monoclinic C$_7$H$_{12}$N$_4$O$_3$S in #4 was studied in r2SCAN+rVV10 shifted to the HSE06 gap, where its refractive index at 589 nm (along b) equals 1.68, its refractive index at 589 nm (nearly perpendicular to the bc plane) equals 1.77 and its refractive index at 589 nm (at 4° from c) equals 1.92.

Within r2SCAN shifted to the HSE06 gap, CrThS3 in Pnma is found to have a refractive index at 589 nm (along a) of 3.45, a refractive index at 589 nm (along b) of 2.97 and a refractive index at 589 nm (along c) of 3.09.

MoTiAgO6 in #1 was studied in r2SCAN shifted to the HSE06 gap, where its refractive index at 589 nm (at 39° from a) equals 1.87, its refractive index at 589 nm (at 30° from c) equals 1.80 and its refractive index at 589 nm (at 60° from a) equals 2.35.

Within r2SCAN+rVV10 shifted to the HSE06 gap, tetragonal In$_3$IBr$_2$ in #139 is found to have a refractive index at 589 nm (across c) of 3.13 and a refractive index at 589 nm (along c) of 2.99.